Computed values

Si vacancy with added 2 H near the interface of SiO2 on 4H-SiC(11-20), 2.3 Å into the 4H-SiC from interface 1
functional: r2SCAN
remark: one site in one model; not checked against measurements
binding energy (positive if bound) relative to 2 separate atoms of interstitial H 6.8 Å into the 4H-SiC (Fermi level at the CBM of 4H-SiC): 6.10 eV